Calculated properties

| formula | symmetry | case | functional | average volume per atom [Å^3/atom] |
|---|---|---|---|---|
| BaSrZrTiO6 | F-43m | +3% uniaxial strain along [001] | DFT-PBEsol | 13.5 |